1. PtSnSe [Pca2_1]: GGA-PBEsol G_VRH 59.83 GPa, Young's modulus E in the Hill approximation 154.4 GPa, isotropic Poisson ratio (VRH) 0.290, longitudinal acoustic velocity (polycrystalline average) 4.373 km/s, polycrystalline transverse sound velocity 2.378 km/s
2. strontium metatantalate (SrTa2O6), slab cut parallel to the (010) plane, about 8 Å thick (on the ordered crystal's own axes), with Sb for the outermost Ta: r²SCAN ionization potential (IP) 6.85 eV
3. ScTi2Co3 [P4/mmm], gold on the cobalt site (13-fold site), 1 in 12: r²SCAN density of states within about 0.4 eV of the Fermi energy 0.538 states/eV per atom, spin polarization ratio near the Fermi energy 48.34 %, net spin magnetic moment per cell 8.95 μB, largest atomic spin magnetic moment 1.455 μB
4. InGa2N3 [Pmn2_1]: PBE0 computed E_gap 2.36 eV
5. YSc2Pd4Zn [R-3m], (11-20) surface, 6.8 Å film: r²SCAN nearest-neighbor distance averaged over all atoms 2.696 Å, slab thickness between the outermost nuclei 4.985 Å, minimum nearest-neighbour distance 2.630 Å
6. Sr2Zn4AlGe3 [P-4m2], neutral germanium vacancy (4-fold site), 30-atom cell: AM05 density of states within about 0.4 eV of the Fermi energy 0.256 states/eV per atom
7. CrAu3 [I4/mmm], neutral gold vacancy (site 2 of 2), 32-atom cell: r²SCAN average outward relaxation of the first-neighbor shell around the defect -0.050 Å, maximum change in position of a host atom 0.073 Å
8. FePt2Ga [I4/mmm], (100) surface, 3.9 Å film: SCAN+rVV10 work function 5.08 eV
9. ordered Sn0.25Ge0.75Te [Amm2]: HSE (remark: doubtful: it includes the strain energy of another functional's geometry) ΔHf -0.01 eV atom⁻¹
10. W2NCl8 [P-1], bromine on the chlorine site (site 4 of 4), 1 in 24: r²SCAN+rVV10 substitution energy 0.38 eV
11. SrCa5Se6 [C2/m], (010) surface, 12.6 Å film: GGA-PBEsol γ_surf 0.89 J/m2
12. Co5Pt2 [C2/m]: r²SCAN a-axis lattice constant 8.203 Å, lattice parameter b 3.659 Å, c-axis lattice parameter 5.803 Å, crystal density 13.21 g/cc, nearest-neighbor distance averaged over all atoms 2.549 Å, conventional unit cell angle β 98.62 deg
13. In4Ga3As7 [P1], neutral arsenic vacancy (site 2 of 7), 28-atom cell: MS-PBEl (remark: doubtful) net spin magnetic moment per cell 0.329 μB, largest atomic spin magnetic moment 0.049 μB
14. Hf3C2N [C2/m]: r²SCAN density of states within about 0.4 eV of the Fermi energy 0.153 states/eV per atom
15. TaNbVW [F-43m]: r²SCAN-L (remark: doubtful: it includes the strain energy of another functional's geometry) ΔHf -0.01 eV atom⁻¹
16. MgFe6Ge4 [R-3m]: PBEsol+DMFT long-time d-shell moment in the paramagnet (maximum over sites) 1.560 μB, maximum short-time (τ = 0) d-shell moment 2.217 μB, QP mass enhancement 3.705